First-principles data

V_O near the a-Al2O3/β-Ga2O3(-201) interface, within a-Al2O3, 3.1 Å beyond interface 1, first shell of 3 Al; r2SCAN meta-GGA (remark: one site in one model; one charge is only metastable; a lower structure may be missing; the same calculation in HSE06 missed its lab check); Fermi-level position of the +2/+1 charge-state crossover above the β-Ga2O3 VBM: 4.22 eV; Fermi-level position of the +2/0 charge-state crossover above the β-Ga2O3 VBM: 3.85 eV